First-principles data

Within DFT (r2SCAN), an O vacancy near the interface of SiO2 on Si3N4 (0.2 Å into the amorphous Si3N4 from interface 1) (remark: one site in one model; one charge is only metastable; the glass itself may hold the carrier; the defect moves or rebonds away from this site; the same calculation in HSE06 missed its lab check) is found to have a transition level above valence band of amorphous Si3N4 (+2/+1) of -0.29 eV and a transition level above valence band of amorphous Si3N4 (+2/0) of -0.80 eV.

Within HISS, near-interface nitrogen vacancy in a-Al2O3/a-Si3N4 (0.2 Å from interface 2 in a-Si3N4, coordinated by 2 Al and 2 Si) (remark: one site in one model; a metastable level in HSE06; the defect moves or rebonds away from this site; includes a wider rearrangement of the stack; not converged with the cell's size; the same calculation in HSE06 missed its lab check) is found to have a transition level above valence band of amorphous Si3N4 (+3/+2) of 3.50 eV.

Within hybrid DFT (HSE06), an N vacancy close to the Si3N4/GaN interface for the two polar orientations of GaN (GaN side of interface 2, the N-face (000-1) of GaN facing Si3N4, 3.3 Å in, 4 Ga neighbours) (remark: one site in one model; this method missed its lab check) is found to have a transition level above valence band of amorphous Si3N4 (+1/0) of 2.64 eV, a transition level below conduction band of amorphous Si3N4 (+1/0) of 1.80 eV, a transition level above valence band of GaN (0/-1) of 2.98 eV, a transition level below conduction band of GaN (0/-1) of 0.23 eV, a transition level above valence band of amorphous Si3N4 (0/-1) of 2.72 eV and a transition level below conduction band of amorphous Si3N4 (0/-1) of 1.72 eV.